DFT results

## (100) Ga2AgAsSe2 surface [I-4m2, no. 119], slab thickness = 10.0 Å
r2SCAN results
mean distance to the nearest neighbour: 2.447 Å
distance between the film's outermost nuclei: 8.896 Å
shortest distance between two atoms: 2.319 Å

## 2H-YCuO2 [P63/mmc], Co substituting for Cu, 1 in 8
r2SCAN results
substitution energy: 0.53 eV

## AlMnSi [P4/nmm, no. 129]
HSE06 results
density of states within about 0.2 eV of the Fermi level: 0.296 states/eV per atom
spin polarisation near the Fermi level: 26.61 %
largest spin moment on one atom: 2.818 μB

## (100) ReCs3O4 surface [I-42m, no. 121], slab thickness = 16.8 Å
r2SCAN results
calculated smallest direct gap: 1.128 eV